Simulation summary

Within DD-PBE0 on HSE06 geometries, N on B's site next to O on N's site in h-BN (P63/mmc) (at the measured lattice, charge 0, spin 1/2, about Cs symmetry, nucleus: B with 3 N at 1.46 to 1.48 Å, 2.49 Å from the atom with the most spin, mean of 2 alike) is found to have an isotropic ¹¹B hyperfine coupling constant of 11.4 MHz, an A_dip(¹¹B) (A∥ = A_iso + 2A_dip) of 2.69 MHz, a nuclear quadrupole coupling constant of ¹¹B of 3.47 MHz and a spin-up minus spin-down electron count in the atom's Voronoi cell of 0.037 electrons.